DFT results

With r²SCAN+rVV10, we obtain for the reaction As-Se + HF → As-F + H-Se of one molecule with one As-Se bond in amorphous As2Se3 network (at one 2.4 Å bond picked as typical, with the attacked As bonded to 3 Se, and the leaving Se to 2 As at an angle of 100° to the bond, in the product) (remark: a learned potential made the glass) a d(As–Se) between the attacked and leaving atoms of 3.79 Å, a distance between the attacked As and the F of the molecule of 1.80 Å, a d(F_molecule–H_transferred) of 4.29 Å and a separation between the departing selenium and the hydrogen being transferred of 1.48 Å.

Calculations on the complex formed by a Ge monovacancy and Hf at the Ge position (V(Ge)–Hf(Ge)) in rutile germanium(IV) oxide (space group P42/mnm, tetragonal) (in the lowest form on its migration path) with r²SCAN (remark: a rival form or path lies close; not checked against measurements) yield a relaxation volume ΔV_rel of the -4 charge state, Fermi energy at the valence band edge of 21.0 Å3 and a ΔV_rel (q = -4, EF = EC) of -12.0 Å3.

With rev-vdW-DF2, we obtain for the reaction Al(N(CH3)2)* → Al* + N(CH3)2* on Al/Rh-terminated RhAl(110) precovered with 4.0 Cl per nm² (1.01 nm² cell) (remark: this method missed its lab check on clean surfaces' barriers; the barrier may be too high, as the path starts above the reactants' lowest state; the layer rearranges into a higher form than its reference, and a lower one may exist) an activation barrier relative to the adsorbed reactant of 1.62 eV and a ΔEa,app (covered − clean), with gas-phase reference states of 0.50 eV.

With RPBE on rescaled r²SCAN geometries, we obtain for a freestanding 2.92-nm-thick (111)-oriented thin film of TaN (tantalum(III) nitride) (space group Fm-3m, cubic) (23 atomic layers, both faces Ta-terminated, 300 K, current along [1-21]) (remark: not checked against measurements) a G_ball/W (ΔEF = -0.2 eV) of 34.5 G₀/nm, a G_ball/W (ΔEF = -0.1 eV) of 33.8 G₀/nm, a G_ball/W (ΔEF = +0.1 eV) of 34.4 G₀/nm and a G_ball/W (ΔEF = +0.2 eV) of 37.3 G₀/nm.

Calculations on a Zn atom (bonded to 4 O; to 5 O without the defect; 2.16 Å from the defect) at an O vacancy (charge 0; the missing O was bonded to 1 Ga and 3 Zn; nearest metals Zn at 1.5 Å, Ga at 1.7 Å, Zn at 2.2 Å, Zn at 2.2 Å and Zn at 3.3 Å) in amorphous gallium zinc oxide with an atomic Ga:Zn ratio of 1:2 with HSE06 on r²SCAN geometries (remark: such values missed their lab check; a learned potential made the glass) yield a ⁶⁷Zn NQCC (C_Q) of 24.4 MHz.

With HSE, we obtain for Mg on B's site in BN (space group F-43m) (charge +1, spin 1, about C3v symmetry, nucleus: B with 4 N at 1.55 to 1.57 Å, 2.76 Å from the atom with the most spin, mean of 6 alike) (remark: probably depends on the cell's size; in a test radical the isotropic part was over 25% off the all-electron value) an isotropic hyperfine parameter a for ¹¹B of -2.07 MHz and a ¹¹B anisotropic hyperfine constant b (A∥ = a + 2b) of 0.23 MHz.

Calculations on a lone W ad-atom on Mo(211) with transition-state theory on RPBE with r²SCAN+rVV10's prefactor (remark: the same calculation in r2SCAN+rVV10 missed its lab check on barriers; the adatom is metastable, as it's lower once it enters or rearranges the surface) yield a single-path hopping rate in the second most favorable direction at 25 °C of 5.8e-30 s⁻¹, a single-path hopping rate in the second most favorable direction at 100 °C of 1.2e-21 s⁻¹, a single-path hopping rate in the second most favorable direction at 250 °C of 3.8e-12 s⁻¹ and a single-path hopping rate in the second most favorable direction at 400 °C of 7e-07 s⁻¹.

Calculations on Ga at the Sn position (Ga(Sn)) in rutile tin(IV) oxide (space group P42/mnm, tetragonal) (charge +1, no free-carrier scattering, 1e20 defects/cm³) with r²SCAN + T-matrix and Boltzmann transport (remark: this method missed its lab check on dopants that give free carriers; the defect's scattering is probably a little low) yield a phonon thermal conductivity normal to the c-axis at 300 K of 28.1 W m⁻¹ K⁻¹ and a lattice contribution to the thermal conductivity in the c direction at 300 K of 38.0 W m⁻¹ K⁻¹.

With ωB97M-V//r²SCAN+rVV10, we obtain for CoCp(CO)2 adsorbed on Si(111), with one Cl on each top Si atom (coverage 0.87 per nm², intact) (remark: not checked against measurements) an electronic adsorption energy ΔE_ads, exothermic negative of -0.47 eV.

Calculations on the reaction HfCpNCl* → HfNCl* + (Cp)* on Hf/N-terminated HfN(100) with rev-vdW-DF2 (remark: this method puts whole depositions too far uphill) yield a ΔrE for separately adsorbed species of 0.53 eV.

Calculations on N on O's site next to N on O's site in monoclinic ZrO2 (space group P21/c) (charge -1, spin 1/2, on the O site with 4 Zr at a mean 2.21 Å and the O site with 4 Zr at a mean 2.21 Å, about Ci symmetry, nucleus: Zr with 6 O at 2.07 to 2.27 Å and 1 N at 2.27 Å, 2.27 Å from the atom with the most spin, mean of 2 alike) with HSE (remark: this charge is never the stable one) yield a f-orbital spin population in the atom's PAW sphere of 0.001 electrons.

With LDA, we obtain for a single layer of SnS-type SnSiSeTe with Si and Te in the upper sublayer and Sn and Se in the lower sublayer (relaxed from a polar start) (remark: not checked against measurements; another form is lower than the polar one) a lattice constant along the armchair direction of 4.185 Å, a lattice parameter in the zigzag direction of 4.116 Å, a thickness d (outermost atomic plane to outermost atomic plane) of 2.85 Å, a polar metal displacement (armchair direction) of 0.181 Å, an in-plane polarization P_2D of 242 pC/m and an electrostatic potential difference (top vacuum minus bottom vacuum) of -0.485 V.